First-principles data

[harmonic transition-state theory on rev-vdW-DF2] elementary step Ir(acac)(CO)2* → Ir(CO)2* + acac* on Ir(211) predosed with H to 5.5 per nm², 1.82 nm² cell, acac: acetylacetonate (remark: this method missed its lab check on clean surfaces' barriers; an adsorbed state may be short-lived; may be too fast, as any rise to the separated fragments isn't counted): log10(kf/s⁻¹) at 200 °C = 10.8, log10(kf/s⁻¹) at 300 °C = 11.3, log10(kf/s⁻¹) at 400 °C = 11.6
[RPBE ΔSCF on r²SCAN+rVV10 geometries] clean, distorted cubic TaN(100) surface, O atom (bonded to C, and to Ta of the surface) of intact adsorbed CF3COOH, adsorption density 0.65 nm⁻² (remark: its lab check passed, but had no case like this; the thin slab distorts; the surface is metastable, as it has a lower form; the slab is probably too thin, so it may be 0.4 eV off): O 1s core-level binding energy relative to EF (calibrated against one experimental peak) = 531.14 eV